Computed values

| crystal | system | functional | remark | mean over 8 quenched samples of the change in the mean E_B(O 1s) − E_B(Ga 2p) relative to crystalline β-Ga2O3 [eV] | shift of the mean binding-energy separation E_B(O 1s) − E_B(Ga 2p) from its crystalline β-Ga2O3 value, lowest of 8 quenched samples [eV] | maximum over 8 quenched samples of the change in the average O 1s minus Ga 2p binding-energy separation relative to crystalline β-Ga2O3 [eV] | 1σ dispersion over 8 quenched configurations of the change in the site-averaged BE difference, O 1s minus Ga 2p [eV] | Δ⟨BE(O 1s) − BE(In 3d)⟩ vs crystalline In2O3, mean of 8 quenched samples [eV] | shift in mean E_B(O 1s) − E_B(In 3d) with respect to crystalline In2O3, lowest of 8 quenched samples [eV] |
|---|---|---|---|---|---|---|---|---|---|
| amorphous In-Ga oxide (In:Ga = 1:5) | defect-free | LAK ΔSCF on r2SCAN geometries | such values missed their lab check; a learned potential made the glass | -0.13 | -0.18 | -0.09 | 0.03 | 0.29 | 0.10 |